Q: What does r²SCAN give for TiRu3P2 (010) (space group Pmc21) (20.4 Å film) (remark: doubtful: the average over energy may be far from the value at the Fermi level itself, and can even change the other way)?
A: The average DOS within approximately ±0.2 eV of the Fermi level is 0.363 states/eV per atom.

Q: What does LDA give for IrNi5 (010) (space group Amm2) (5.1 Å film)?
A: The average DOS within approximately ±0.2 eV of the Fermi level is 2.106 states/eV per atom, the spin polarisation in the vicinity of the Fermi level is -52.34 % and the maximum local spin moment is 0.834 μB.